crystal & symmetry & system & theory & result \\
\hline
wurtzite zinc oxide(10-10) surface & P63mc & thickness t = 11.2 Å & PBEsol & mean nearest-neighbour distance 1.915 angstrom; z_max − z_min of the slab's atomic positions 9.333 angstrom; shortest interatomic contact 1.841 angstrom \\
η-Ta2N3(100) surface & Pnma & thickness t = 8.2 Å & PBEsol & mean nearest-neighbour distance 2.018 angstrom; z_max − z_min of the slab's atomic positions 7.970 angstrom; shortest interatomic contact 1.922 angstrom \\
1T-TiTe2 & P-3m1 & sheet, 1 layer & PBE+D3(BJ) & mean nearest-neighbour distance 2.760 angstrom; distance between the outermost atomic planes 3.530 angstrom; a 3.675 angstrom \\
orthorhombic ordered W0.5Mo0.5Si2(110) surface & Cmme & thickness t = 7.8 Å & PBEsol & mean nearest-neighbour distance 2.465 angstrom; z_max − z_min of the slab's atomic positions 7.294 angstrom; shortest interatomic contact 2.362 angstrom \\
Ir & - & (001) film, about 10 Å thick, with Ru for the outermost Ir & PBEsol & mean nearest-neighbour distance 2.625 angstrom; distance between the outermost atomic planes 7.441 angstrom; substituent–host NN distance in the slab 2.604 angstrom \\
Ta2NbIr & Fm-3m & (110) surface, 6.8 Å film & r2SCAN & mean nearest-neighbour distance 2.722 angstrom; z_max − z_min of the slab's atomic positions 4.669 angstrom; shortest interatomic contact 2.662 angstrom \\
BeZnO2 & P3m1 & (11-20) surface, 8.9 Å film & PBE & mean nearest-neighbour distance 1.693 angstrom; z_max − z_min of the slab's atomic positions 7.831 angstrom; shortest interatomic contact 1.549 angstrom \\
rhombohedral Ni2CoFe4(0001) surface & R-3m & thickness t = 17.2 Å & PBE & mean nearest-neighbour distance 2.388 angstrom; z_max − z_min of the slab's atomic positions 16.01 angstrom; shortest interatomic contact 2.313 angstrom \\